Mo(CH2CHCH2)Cp(CO)2 adsorbed on Mo(321) precovered with 6.6 CO per nm², 1.67 nm² cell by rev-vdW-DF2 (remark: an adsorbate's ring lies on the surface, and has nearly left its metal) → minimum Mo(ads)-Mo(surf) bond distance 2.50 Å, shortest C–Mo bond length between adsorbate and surface 2.12 Å, shortest H–Mo bond length between adsorbate and surface 1.94 Å, shortest O–Mo bond length between adsorbate and surface 2.10 Å, maximum C–H bond distance in the adsorbate 1.23 Å, maximum Mo–C bond distance in the adsorbate 2.68 Å
fluorinated wurtzite ZnO(10-10) (F coverage 11.9 nm⁻²), O atom (bonded to C, and to 2 Zn of the surface) of intact adsorbed acetic acid, coverage 0.75 per nm² by HSE06 ΔSCF on r2SCAN+rVV10 geometries (remark: its lab check passed, but had no case like this; the surface is metastable, as it has a lower form) → O 1s core ionization energy (relative to the vacuum level of the surface with no adsorbate, calibrated using one experimental peak) 538.85 eV, ΔE<sub>B</sub>(O 1s) relative to the substrate line 1.61 eV